DFT results

crystal	space group	observed	functional	Debye temperature derived from elastic moduli [K]
ordered Fr<sub>2</sub>KI<sub>0.5</sub>Cl<sub>2.5</sub>	P-3m1	-	PET-MAD-S 1.6 (machine-learned potential)	110.3
PtIrBaS<sub>2</sub>O<sub>4</sub>	C2	-	SevenNet-0 (machine-learned potential)	217.5
Ti4SiC2	Cmcm	-	PET-OMAD-S (machine-learned potential)	688.6
Mn3Cr4Fe3CoSi5	R3m	-	MACE-MPA-0 (machine-learned potential)	548.0
InWO<sub>4</sub>	Pmmm	-	PET-OMAD-S (machine-learned potential)	444.9
open-framework Si (Si24)	Cmcm	Si (diamond, Fd-3m): Debye temperature 658 K	GGA-PBEsol	551.2
Fr3CuAg2Sb2	C2/m	-	r²SCAN	94.68
ordered Na<sub>0.25</sub>Li<sub>0.75</sub>S	C222	-	MACE-MPA-0 (machine-learned potential)	302.3
Ba4Cu3	C2/m	-	r²SCAN	134.6
NiAl<sub>8</sub>MoTiTa	P3m1	-	PET-OMat-S (machine-learned potential)	490.8
MgPrPtIn3	Pmma	-	MACE-MPA-0 (machine-learned potential)	215.3
RhIrHf<sub>2</sub>As<sub>2</sub>	P-4m2	-	PET-OMat-S+D3(BJ) (machine-learned potential)	278.6
Ta<sub>2</sub>TeSe<sub>2</sub>	Pm	-	PET-OMat-S (machine-learned potential)	187.6
AuPd<sub>2</sub>Ta	Fmmm	-	GGA-PBEsol	310.5
Ba2GeO2S2	P21/m	-	GGA-PBEsol	253.3
MgRb<sub>2</sub>Cl<sub>2</sub>I<sub>2</sub>	I4/mmm	-	GGA-PBEsol	152.6
SnGeSe4	P1	-	PET-OMat-S+D3(BJ) (machine-learned potential)	140.2
Ni3Fe4Cu	Cmmm	-	EAM (force field)	359.4
NiCo<sub>6</sub>Ti<sub>5</sub>	Immm	-	GGA-PBEsol	445.2
ordered Mg<sub>0.25</sub>Hg<sub>0.75</sub>Se<sub>0.25</sub>Te<sub>0.75</sub>	Pmm2	-	GAM	141.9
PbBeMgGeP<sub>4</sub>	I-4	-	PET-OMat-S (machine-learned potential)	346.7
Pt<sub>2</sub>NiIrSc<sub>2</sub>	C2/m	-	PET-OMat-S (machine-learned potential)	322.5
TaCu2Al	P4mm	-	GGA-PBEsol	369.7
Ru<sub>3</sub>Nb<sub>5</sub>	Cmmm	-	PET-OMat-S (machine-learned potential)	374.2